Calculated properties

BN, recoiling N atom, hexagonal BN structure, bonded to 3 B, 192-atom cell at 0 K, at r2SCAN+rVV10's lattice, kicked along [1 -0.55 -0.45 -0.43], 45° from pointing at a bonded neighbour, on a line that passes 0.6 Å from the N atom 5.0 Å ahead, one trajectory after a recoil of 24.8 eV by r²SCAN molecular dynamics → number of surviving B vacancies 0.00, number of surviving N vacancies 1, final count of defect atoms (interstitials + shifted atoms + antisites) 2, N_repl (same-species replacements) 0.00, final distance of the primary recoil atom from its original lattice site 2.5 Å